DFT results

Q: What does harmonic transition-state theory on rev-vdW-DF2 give for the reaction Ru(C6H6)(chd)* → Ru(C6H6)* + chd* on Ru(0001) precovered with 7.5 H per nm² (1.59 nm² cell, chd: 1,3-cyclohexadiene) (remark: this method missed its lab check on clean surfaces' barriers; only an estimate, as no saddle converged; may be too fast, as any rise to the separated fragments isn't counted)?
A: The log10 of the forward rate constant in s⁻¹ (200 °C) is -22.0, the log10 of the forward rate constant in s⁻¹ (300 °C) is -15.7, the log10 of the forward rate constant in s⁻¹ (400 °C) is -11.3 and the log10 of the reaction probability per collision from the gas (300 °C, if the layer doesn't block it) is -19.5.

Q: What does r²SCAN-D4//ωB97X-D3(BJ) give for the gas-phase dissociation HfMe(NMe2) → HfMe + NMe2 (remark: not checked against measurements; the spin-orbit correction may lower a closed shell slightly too much)?
A: The bond dissociation energy at 0 K is 3.90 eV.

Q: What does r²SCAN+rVV10//rev-vdW-DF2 give for the surface reaction CH₃C(CH)O_ads → CH₃C(C)O_ads + H_ads on single-crystal Co(0001) (remark: not checked against measurements)?
A: The reaction energy (each species adsorbed separately) is 0.64 eV.

Task: estimate the r²SCAN+rVV10 result for calcium-doped wurtzite ZnO (8.33% of cation sites) ((0001) epitaxial film, -3% biaxial strain, alloy modeled by one Zn₄₄Ca₄O₄₈ SQS).
Answer: effective coordination number of Zn 4.0, mean bond length of Zn 1.954 Å, effective coordination number of Ca 4.0, mean bond length of Ca 2.177 Å, effective coordination number of O 3.9 and mean bond length of O 1.962 Å

Q: What does r²SCAN+rVV10//rev-vdW-DF2 give for splitting of CH₃N(C)CHC* into CH₃NC* + CHC* on the mixed aluminum/cobalt-terminated CoAl(110) surface (remark: the same calculation in rev-vdW-DF2 missed its lab check; the energy of spin polarization is rev-vdW-DF2's; the program warned about an electronic state; a much lower path may exist; the slab's lower magnetic state isn't used)?
A: The activation barrier from the adsorbed reactant is 1.35 eV.

Task: estimate the r²SCAN+rVV10//rev-vdW-DF2 result for the reaction Cu(acac)2* + H* → Cu(acac)* + Hacac* on Al-terminated θ-CuAl2(001) (Hacac: acetylacetone (enol), acac: acetylacetonate) (remark: this method puts whole depositions too far uphill; a bond is so stretched that an adsorbate may be little more than its pieces; the surface itself rearranges).
Answer: reaction energy (each species adsorbed separately) -0.73 eV

Task: estimate the rev-vdW-DF2 result for the CN(ads) layer on NiSi(010) (Ni/Si-term., b < a < c) (surface cell area 1.16 nm²) (remark: lies above a mixture of thinner and denser layers in rev-vdW-DF2).
Answer: work function (8.7 per nm²) 7.38 eV, mean Bader charge per adsorbate (8.7 per nm²) -0.74 e, work function (10.4 per nm²) 8.30 eV and mean Bader charge per adsorbate (10.4 per nm²) -0.67 e

Q: What does RPBE at r²SCAN's lattice give for a boron–nitrogen defect pair (BSi–NC) in 4H-silicon carbide in P6₃mc, no. 186 (4H polytype, charge 0, C3v symmetry, atom: the defect's B, with 3 C as neighbours)?
A: The single-atom (Einstein) wavenumber (stiffest axis, with all other atoms held) is 739 cm-1.

Task: estimate the DD-PBE0 on HSE06 geometries result for nitrogen at an interstitial site (Nᵢ) in ordered Hf₀.₅Zr₀.₅O₂ in Pc, no. 7 (polar orthorhombic phase, alternating Hf/Zr (001) layers, charge state -2, S = 1/2, approximately C1 symmetry) (remark: this charge is never the stable one).
Answer: net spin on all the Hf atoms 0.06 electrons, net spin on all the N atoms 0.64 electrons, net spin on all the O atoms 0.30 electrons and net spin on all the Zr atoms 0.01 electrons

Task: estimate the HSE06-D3(BJ)//r²SCAN+rVV10 result for the etch reaction CoCl2(s) + 2 Hhfac(g) → Co(hfac)2(g) + 2 HCl(g) of bulk solid phase of CoCl₂ in R-3m (remark: only r2SCAN+rVV10 has a lab check's verdict; another spin state is close in energy).
Answer: overall reaction energy per atom removed 1.66 eV

Q: What does one-shot HSE06 on r²SCAN+rVV10 orbitals and geometries give for an unsupported (100) thin film of β-phase (C2/m) Ga₂O₃ with a thickness of 4 cation layers (12.2 x 3.0 x 5.8 Å reference cell for hkl, uncovered surfaces) (remark: not checked against measurements)?
A: The surface energy (mean of both faces) is 0.53 J/m2 and the energy relative to the bulk β (C2/m) phase is 147.1 meV per cation.

Q: What does ωB97M-V//ωB97X-D3(BJ) give for the gas-phase dissociation SnH(OH)3⁺ → Sn(OH)3⁺ + H (remark: not checked against measurements)?
A: The dissociation energy at 0 K is 0.75 eV.

Q: What does transition-state theory on ωB97M-V//PBE0-D3(BJ) give for the gas-phase reaction Ca(OtBu)2 → Ca(OH)(OtBu) + Me2C=CH2 (remark: not checked against measurements)?
A: The log10 of the high-pressure rate constant in s⁻¹ (200 °C) is -15.9, the log10 of the high-pressure rate constant in s⁻¹ (300 °C) is -10.8 and the log10 of the high-pressure rate constant in s⁻¹ (400 °C) is -7.1.

Task: estimate the optB88-vdW//r²SCAN+rVV10 result for the reaction Hf(OtBu)4 → C16H35HfO4* + H* (by C-H scission; Hf(OtBu)4 = tetrakis(tert-butoxo)hafnium) at a full inhibitor layer of 3-hexyne (bound by hexyne → C6H9* + ½ H2; 3.4 per nm²), less one molecule per cell, on clean W(110) (1.48 nm² supercell) (remark: not checked against measurements; an unconfirmed saddle).
Answer: transition-state energy (relative to the separated reactants) -0.02 eV and shift of the transition-state energy by the inhibitor (inhibited less uninhibited surface, each at its best site) 2.34 eV

Task: estimate the DFT-r2SCAN result for gallium arsenide (GaAs) in F4̄3m, no. 216 (under [100] uniaxial tensile stress).
Answer: transverse strain (along [010], at 1% tensile strain) -0.3 %, transverse strain (along [010], at 2.5% tensile strain) -0.7 %, transverse strain (along [010], at 5% tensile strain) -1.4 %, transverse strain (along [010], at 7.5% tensile strain) -1.9 %, transverse strain (along [010], at 10% tensile strain) -2.4 % and transverse strain (along [010], at 12.5% tensile strain) -2.8 %

Task: estimate the rev-vdW-DF2 result for atomic O adsorbed on Si-terminated IrSi(011) (axes b < a < c) (surface cell area 1.57 nm²) (remark: not checked against measurements; the surface itself rearranges; at best metastable in rev-vdW-DF2; may be far too high, as forms that rebuild the surface were set aside).
Answer: mean formation energy per adsorbate (12.7 per nm², against O2(g)) -2.39 eV, mean formation energy per adsorbate (13.3 per nm², against O2(g)) -2.39 eV and mean formation energy per adsorbate (15.3 per nm², against O2(g)) -1.99 eV